First-principles data

Formula; System; Method; Remark; Ionization energy shift with respect to the bare film (referenced to the bulk band edge, average of both faces) [eV]
a free-standing (010) film of 8 cation layers cut from polar orthorhombic (Pca21) HfO2; polar axis c, with 2 H2O taken up on each face per 26 Å² cell; one-shot HSE06 on r²SCAN+rVV10 orbitals and geometries; "not checked against measurements; sensitive to the arrangement of H"; -0.56
vacuum-separated ZrO2 (110) slab containing 8 cation layers and constructed from the monoclinic structure (space group P21/c); with 1 adsorbed H2O per face in a 39 Å² surface unit cell; one-shot HSE06 on r²SCAN+rVV10 orbitals and geometries; "not checked against measurements; sensitive to the arrangement of H"; 0.79
a free-standing (11-20) film of 10 cation layers cut from wurtzite (P63mc) GaN; with 1 NH3 taken up on each face per 29 Å² cell; one-shot HSE06 on r²SCAN+rVV10 orbitals and geometries; "not checked against measurements; sensitive to the arrangement of H"; -0.64
a free-standing (-111) film of 5 cation layers cut from monoclinic (P21/c) Hf0.5Zr0.5O2; Hf and Zr in alternate planes, with 3 HCl taken up on each face per 44 Å² cell; one-shot HSE06 on r²SCAN+rVV10 orbitals and geometries; "not checked against measurements; sensitive to the arrangement of H"; 1.53
substrate-free alpha-Al2O3 film (R-3c corundum) with (0001) orientation and 8 layers of cations; Miller indices referred to a 4.8 × 4.8 × 13.0 Å cell, 2 H2O adsorbed per 20 Å² surface cell on each side; one-shot HSE06 on r²SCAN+rVV10 orbitals and geometries; "not checked against measurements; some molecules are loosely bound and turn easily; sensitive to the arrangement of H"; 0.60
a free-standing (100) film of 8 cation layers cut from anatase (I41/amd) TiO2; 2×1 cell, with 4 HF taken up on each face per 72 Å² cell; one-shot HSE06 on r²SCAN+rVV10 orbitals and geometries; "not checked against measurements; sensitive to the arrangement of H"; 0.63
substrate-free alpha-Ga2O3 film (R-3c corundum) with (0001) orientation and 6 layers of cations; Miller indices referred to a 5.0 × 5.0 × 13.4 Å cell, 1 HF adsorbed per 22 Å² surface cell on each side; one-shot HSE06 on r²SCAN+rVV10 orbitals and geometries; "not checked against measurements; sensitive to the arrangement of H"; 2.52